NbFe2B in Cmcm was studied in r2SCAN + spin-orbit coupling, where its MAE/V equals 0.85 MJ/m³ and its magneto-crystalline anisotropy energy E_MCA equals 0.12 meV per magnetic atom.
Within DFT (r2SCAN), MgUB2O7 in Pbcm (at T = 600 K) is found to have a grain-interior phonon thermal conductivity parallel to a at 100 nm grain size of 2.1 W m⁻¹ K⁻¹, a b-axis lattice thermal conductivity of a single 100 nm grain of 1.7 W m⁻¹ K⁻¹ and an intragranular κ_lat along the c axis (grain size 100 nm) of 1.4 W m⁻¹ K⁻¹.
A Ga dopant on an Al site in Rh2O3(II)-type Al2O3 (at the chemical potential limit most favorable to the defect) was studied in r2SCAN with HSE06 band edges, where its energy of defect formation with the Fermi level at the gap centre equals 0.42 eV.
Ti3MnNi2Ga3 in P-62m was studied in DFT (r2SCAN), where its Curie temperature T_C equals 37 K, its asymptotic Curie temperature equals -13 K, its stiffness constant D in the magnon dispersion E = Dq² equals 752 meV Å² and its exchange constant A equals 1.7 pJ/m.